## P substituting for Ni at the Σ3 (111)[1-10] symmetric tilt grain boundary in CsCl-type NiAl, one solute atom per 0.57 nm²
RPBE results
remark: not checked against measurements
change in Griffith work of interfacial separation per solute atom (Rice-Wang, negative if embrittling), solute at the energetically preferred site on either fracture surface: -1.93 eV

## the gas-phase dissociative electron attachment e⁻ + SeMe → Se⁻ + CH3
CCSD(T)//ωB97X-D3(BJ) results
remark: not checked against measurements
reaction threshold energy from thermochemistry at 0 K: 0.66 eV

## one added water molecule (whole or as two hydroxyls) in amorphous In-Ga-Zn oxide (In:Ga:Zn = 10:1:1), at a site beside a void where it rests at charge 0 as two hydroxyls, with O bonded to Zn at 2.11 Å, In at 2.16 Å, In at 2.26 Å, and O bonded to Zn at 2.10 Å, In at 2.14 Å, In at 2.39 Å
r2SCAN results
remark: a learned potential made the glass; not checked against measurements, and a related check on crystals missed; one site in one model; includes a lasting rearrangement of the glass
E(2 OH) − E(intact molecule): -1.04 eV

## TiC (Fm-3m), interstitial Zn
optB86b-vdW on r²SCAN geometries results
remark: not checked against measurements; it pushes an atom of C off its site
dissolution energy of Zn, referenced to bulk Zn: 5.82 eV

## fluorine-modified NiSi(010) (initially bare, 14.2 adsorbed F/nm², Pnma indexing with b as the smallest lattice constant), removal of one surface atom as NiF2(g), periodic surface cell, 1.13 nm² in area
r²SCAN+rVV10 results
remark: not checked against measurements; a rebuilt layer, which a real surface needn't reach; an upper bound; the starting surface has a lower form
ΔE$_{removal}$ at the most favorable site found, with any ligands drawn from the surface: 5.76 eV

## 2×1-reconstructed Si(001) with rebonded SB steps, otherwise H-terminated, reaction Si3H8(g) → SiH(SiH3)2* + H* (dissociative adsorption) at two neighbouring rebonded atoms at a step's foot (bare Si and bare Si), slab model with a 4.73 nm² lateral cell
rev-vdW-DF2//r²SCAN+rVV10 results
remark: not checked against measurements
adsorption energy before reaction (negative if bound): -0.81 eV
E$_{rxn}$ (product vs. separated reactants): -2.78 eV

## ferroelectric orthorhombic HfO$_{2}$, point defect C$_{\mathrm{O}}$, lattice site of multiplicity 4 and Wyckoff letter a, bonded to 4 Hf and 3 O, bond lengths averaging 2.33 Å
HSE06 results
no-phonon line energy for hole trapping by the defect in charge state -2: 3.09 eV
relaxation energy for hole capture in charge state -2: 1.12 eV
mean phonon energy of the q → q + 1 hole-capture transition with q = -2: 56 meV
S (Huang–Rhys, lower bound) for h⁺ capture at q = -2: 20.2
ΔE$_{b}$ (classical, nonradiative hole capture, q = -2): 0.86 eV
PL peak position for radiative hole capture by the -2 charge state: 1.96 eV

## β-ZrF4(100) with one added ZrF4 unit, added Zr atom (originally bonded to 6 F) carrying 2 CH3 (the surface has 2 F fewer), 1.54 nm² cell
r²SCAN+rVV10 results
atoms-in-molecules (AIM) Bader charge of Zr: 2.52 e
summed ligand Bader charge: -0.90 e
displacement of the Zr atom toward the vacuum: -0.28 Å
shortest Zr-surface bond distance, d$_{min}$: 2.14 Å
CN of Zr to the surface (remaining bonds, excluding ligands): 5

## sinoite (Si$_{2}$N$_{2}$O), point defect V$_{\mathrm{O}}$, charge -2, atom: O with 2 Si at 1.63 to 1.67 Å, 3.6 Å from the defect
r2SCAN results
remark: the vacancy's electrons may be shared out unevenly
ground-state q$_{Bader}$(O): -1.66 e
change in O Bader charge relative to the perfect crystal: -0.02 e

## gaseous SnH(NMe2)2, name: bis(dimethylamido)hydridotin
ωB97M-V//ωB97X-D3(BJ) results
Sn-centred 5p character of the orbital holding the additional electron in the structurally relaxed anion: 35 %
N-centred 2p character of the orbital holding the additional electron in the structurally relaxed anion: 33 %
Sn-centred 5s character of the orbital holding the additional electron in the structurally relaxed anion: 15 %
H-centred 1s character of the orbital holding the additional electron in the structurally relaxed anion: 13 %
rms radius of the anion orbital holding the extra electron after geometry relaxation: 2.2 Å

## Br⁻ + HfBr$_{2}$⁺ ion-pair channel of gas-phase HfBr$_{3}$ under electron impact
PBE0-D3(BJ)//ωB97X-D3(BJ) results
remark: not checked against measurements
reaction threshold energy from thermochemistry at 0 K: 8.59 eV

## a shorted capacitor of tetragonal (P4mm) PbTiO3 (001) between Pt(001) electrodes, 17 cation planes thick, ending in TiO2, fcc Pt strained to fit the film, abrupt single-domain model, planes counted from the interface that the polarization points away from
r²SCAN+rVV10 results
remark: not checked against measurements
LDOS at E$_{F}$ (cation plane 7): 2.8e-06 per eV per cation
LDOS at E$_{F}$ (cation plane 8): 1.4e-07 per eV per cation
LDOS at E$_{F}$ (cation plane 9): 3.4e-06 per eV per cation
LDOS at E$_{F}$ (cation plane 10): 8.8e-07 per eV per cation
LDOS at E$_{F}$ (cation plane 11): 5.1e-05 per eV per cation
LDOS at E$_{F}$ (cation plane 12): 1.4e-05 per eV per cation

## OH- and NH-terminated β-Si$_{3}$N$_{4}$(0001) (6.0 OH/nm², 6.0 NH/nm²), reaction OH* + Hacac → acac* + H2O (Hacac = acetylacetone (enol)), 1.50 nm² of surface per supercell
r²SCAN+rVV10 results
remark: the slab has a lower form
d$_{TS}$(H–O) of the bond formed in the reaction: 0.98 Å
d$_{TS}$(Si–O) of the bond formed in the reaction: 1.87 Å
O–H separation at the saddle point for the bond that breaks: 1.79 Å
Si–O separation at the saddle point for the bond that breaks: 1.81 Å
lower bound for the imaginary normal-mode frequency of the first-order saddle point: 149 cm⁻¹
ΔZPE‡ relative to the separated reactants: 0.00 eV

## 4H-SiC (P63mc), Fe on Si's site, 4H polytype, hexagonal (h) Si site, charge -1, 5 unpaired electrons, no free-carrier scattering, 1e20 defects/cm³, 300 K, relaxation-time approximation
r²SCAN + T-matrix and Boltzmann transport results
remark: this method missed its lab check on dopants that give free carriers; the defect's scattering is probably a little low; leaves out scattering by the defect's spin or reorientation
50% accumulation frequency of the lattice thermal conductivity: 3.1 THz
phonon mean-free-path threshold below which 50% of heat conduction occurs: 1300 nm

## gas-phase formation of Nb(SiH$_{3}$)F$_{4}$ and HF from NbF$_{5}$ and SiH$_{4}$ by silylation
CCSD(T)//ωB97X-D3(BJ) results
remark: not checked against measurements
Δ$_{r}$H(298 K): 154.2 kJ mol⁻¹

## substitutional La_Hf in a TiN(111)/o-Hf$_{0.5}$Zr$_{0.5}$O$_{2}$/TiN(111) stack, in Hf$_{0.5}$Zr$_{0.5}$O$_{2}$ (orthorhombic), d = 7.7 Å from the electrode surface plane at interface 2, site coordinated to 7 O, 6.3×10¹³ defects per cm²
HSE06 results
remark: one site in one model; run without spin
electrons donated by the defect to the electrode (Bader): 0.00
nearest-neighbor distance of the La atom, to O: 2.26 Å
atoms-in-molecules (AIM) net charge on the lanthanum atom: 2.19 e